DFT results

Q: What does r²SCAN give for RbKHfO2(O2) in P2_1/c, No. 14?
A: The ΔE_f is -2.34 eV per atom.

Task: estimate the HSE06 result for TiMo6S14Br12 in R-3m, No. 166.
Answer: calculated lowest direct bandgap 2.47 eV

Task: estimate the r²SCAN result for GeSi in R-3m, No. 166.
Answer: modulus of elasticity in shear 62 GPa and E 150 GPa

Q: What does r²SCAN give for magnesium iridium germanide (Mg4Ir7Ge6) in Im-3m, No. 229?
A: The bulk modulus B_0 is 178 GPa.

Task: estimate the r²SCAN result for manganese cobalt iridium silicide (Mn2Co3IrSi2) in Pn-3m, No. 224.
Answer: crystallographic density D_x 9.50 g cm⁻³, decomposition energy ΔE_d (compound minus competing phases) 33 meV per atom, crystal binding energy relative to isolated atoms 5.13 eV per atom and density of states at the Fermi energy 0.30 per eV per atom

Q: What does BEEF-vdW, on RPBE's structures give for the (0001) surface plane of platinum telluride (Pt33Te31) in R3m, No. 160 (slab: large) (remark: relaxed again to a c axis 7% longer than its try's)?
A: The E_ads of OH (BEEF-vdW) is 0.44 eV, the E_ads of OOH (BEEF-vdW) is 3.42 eV and the BEEF-vdW adsorption energy of OH relative to that of OOH is -2.98 eV.

Task: estimate the r²SCAN result for VFePt2 in P4/mmm.
Answer: crystallographic density D_x 14.79 g cm⁻³, decomposition energy ΔE_d (compound minus competing phases) 59 meV per atom, crystal binding energy relative to isolated atoms 5.67 eV per atom and density of states at the Fermi energy 0.56 per eV per atom

Task: estimate the r²SCAN result for potassium barium magnesium hydride (K2Ba5Mg3H18) in R-3m, No. 166.
Answer: crystallographic density D_x 3.27 g cm⁻³, decomposition energy ΔE_d (compound minus competing phases) 52 meV per atom and crystal binding energy relative to isolated atoms 2.58 eV per atom

Task: estimate the r²SCAN result for Ta2NiAl3 intermetallic in P6_3/mmc, No. 194.
Answer: spin polarization of the current (negative for minority spin) 0.00 %, lowest Drude plasma frequency in any crystal direction 2.32 eV, maximum plasma frequency over all directions 4.11 eV, resistivity–mean free path product 23.4 10⁻¹⁶ Ω m², ρ_0λ along the optimal transport axis 13.2 10⁻¹⁶ Ω m² and highest ρλ among the transport axes 37.8 10⁻¹⁶ Ω m²

Q: What does r2SCAN+rVV10 give for strontium lanthanum copper selenide (SrLaCuSe3) in Pnma, No. 62?
A: The bulk modulus B_0 is 61 GPa.

Task: estimate the DD-RSH-CAM with spin-orbit coupling result for Ba23HgSb8(BO3)8 in P3m1, No. 156.
Answer: calculated electronic band gap 1.76 eV

Q: What does r²SCAN give for copper silicide (Cu3Si2) in R-3m, No. 166?
A: The average volume per atom is 12.2 Å³ per atom.

Task: estimate the r²SCAN result for Nb2Ag2Hg7Pb5S4 in Pm, No. 6.
Answer: ΔE_f -0.36 eV per atom

Q: What does r2SCAN+rVV10 give for RbKCuVSe4 in F222?
A: The ΔE_f is -1.05 eV per atom.

Task: estimate the r²SCAN result for NbMo2Te5I in Pmmn, No. 59.
Answer: crystallographic density D_x 6.98 g cm⁻³, decomposition energy ΔE_d (compound minus competing phases) 31 meV per atom and crystal binding energy relative to isolated atoms 3.75 eV per atom

Q: What does r²SCAN give for eta-Hf4Co2N?
A: The modulus of elasticity in shear is 97 GPa and the E is 245 GPa.